Computed values

compound; space group; system; method; remark; result; measured
Cs10Si4Te3; R3m; -; r²SCAN; -; ΔEf -0.7 eV/atom; -
monoclinic CuO; -; -; r2SCAN+U+rVV10; -; "theoretical density 6.42 g/cm3; energy relative to competing phases 5 meV per atom"; density 6.45 g/cm³ (298 K)
Ac3Fe2Sb6; P2/c; -; r²SCAN; -; "theoretical density 7.77 g/cm3; energy relative to competing phases 53 meV per atom; energy of cohesion 3.97 eV/atom; Fermi-level density of states 0.25 per eV per atom"; -
Al4Ga2AuCu5O12; P2/m; nitrogen replacing oxygen; r2SCAN, against HSE06's band edges; -; "acceptor ionization energy ΔEA from the valence band edge 0.15 eV; trap depth of the deepest defect level, relative to the nearest band edge 0.15 eV"; -
Ca3Bi2Sc3S4; P-3m1; -; r²SCAN; -; magnetic moment 0.0 μB per atom; -
Ta2FeN3; P63/mmc; (0001) facet; r²SCAN; -; surface energy σ 2.0 J m-2; -
Zr2TeO6; P21/c; -; HSEsol; -; "calculated direct gap Eg^dir 4.55 eV; theoretical density 6.09 g/cm3; energy relative to competing phases 35 meV per atom"; -
MoTaZr6Pb8O24; R3; -; r²SCAN; the magnetic order is undecided; magnetic moment 0.1 μB per atom; -
Cu2TlPSe3; P213; -; r2SCAN+rVV10; -; "theoretical density 5.63 g/cm3; energy relative to competing phases 130 meV per atom; energy of cohesion 3.33 eV/atom"; -
SrYSc2Si2S2; Pmmn; -; r²SCAN; -; ΔEf -1.6 eV/atom; -
Ga2Sc2MgO7; P63mc; -; r²SCAN; -; magnetic moment 0.0 μB per atom; -
chalcopyrite CuBSe2; -; -; r²SCAN; -; electronic contribution to the dielectric constant from r2SCAN 8.83; -
V15TlF48; P-1; -; r2SCAN+U; -; atomic volume 13 Å³ per atom; -
Sn4Ra9O17; I-4; -; r²SCAN; -; "shear modulus 42 GPa; Young's modulus E 110 GPa"; -
ordered In1.25Ga0.75O3; P63/mmc; -; HSE06; -; magnetic moment 0.0 μB per atom; -
Na6Mg3Ge4Se12; P2; -; derived from HSE06, and from the study of doping limits (r2SCAN, against HSE06's band edges); -; doping-limit window width 0.39 eV; -
Al5Co4Mn; R-3m; (11-23) facet; r²SCAN; -; surface energy σ 2.2 J m-2; -
Ca8Pt; Fm-3m; -; r²SCAN; -; "theoretical density 2.41 g/cm3; energy relative to competing phases 9 meV per atom; energy of cohesion 2.76 eV/atom; Fermi-level density of states 0.95 per eV per atom"; -
Cd2Os2Ti3; I4/mmm; -; r²SCAN; -; ΔEf -0.4 eV/atom; -
GaInCu2Se4; Pmn21; neutral copper vacancy defect, at the Cu-rich extreme; r²SCAN; -; energy of formation 0.1 eV; -
WNi12Ge3; Im-3m; -; PBEsol; -; "theoretical density 10.33 g/cm3; energy relative to competing phases 20 meV per atom; Fermi-level density of states 0.58 per eV per atom"; -
VGaF5; C2/c; (10-1) facet, slab: large; the study of adsorption in HSE06+D4 (starting from r2SCAN's structures); -; adsorption energy of hydrogen from HSE06 with the D4 dispersion correction 0.43 eV; -
WTl2O6; P321; -; r²SCAN; -; bulk elastic modulus 124 GPa; -
AlMn8Si7N16; P-4; -; r²SCAN; -; atomic volume 11 Å³ per atom; -
LiSc2Ti2N5; P42/n; -; HSE06; -; "calculated direct gap Eg^dir 1.49 eV; theoretical density 4.33 g/cm3"; -
Hf2PbSiO8; I-42m; -; HSE06; -; calculated VBM–CBM gap 2.7 eV; -
ordered BaTe0.5Se0.5; R-3m; -; the study of doping limits (r2SCAN+rVV10, against HSE06's band edges); -; "p-type pinning energy relative to the VBM -0.32 eV; n-type Fermi-level limit below EC -1.38 eV; larger of the n-type and p-type doping limits -0.32 eV"; -
Sc2NSe; R-3m; (11-20) surface; r²SCAN; on (11−20), N next to Sc, H to N; NH3 dissociated-state energy with the fragments next to each other (r2SCAN meta-GGA) -2.54 eV; -
Cu15Sb4BTe20; I-4; slab: large; RPBE; -; ΔE_H2O* (RPBE) -0.07 eV; -
PtNb2Te4; C2/m; (001) facet; r²SCAN; -; vacuum work function 4.8 eV; -
NiCo2Fe; P4/mmm; -; r²SCAN; -; ΔEf -0.1 eV/atom; -
Ir2Si; Pnma; neutral iridium vacancy defect; r²SCAN; -; net magnetic moment of the vacancy supercell relative to the pristine supercell 0.00 Bohr magnetons; -